DFT results

compound	symmetry	system	theory	calculated E$_{gap}$ [eV]
RePd5	Cmmm	-2.4% biaxial strain in the (001) plane	r²SCAN+SOC	0.00